Pt5Ni (Cmmm), (010) surface, 11.6 Å film | DFT (r2SCAN) (remark: doubtful) | E_surf 1.9 J/m²
AuCoO2 (R-3m), (11-20) face, 10.0 Å thick film | EV93 | net magnetization 0.3 μ_B/atom